[r2SCAN] Co2PdNi2 (#139), (110) surface plane, 3.6 Å thick film: net magnetic moment = 1.20 μB per atom